First-principles data

## Sr₂GeO₄ in Pna2₁, substitutional bismuth impurity at the germanium site
the study of a defect (r2SCAN, against HSE06's band edges, with one trapped carrier's self-interaction removed) results
defect formation enthalpy at mid-gap EF under the growth conditions most favourable to the defect: 1.13 eV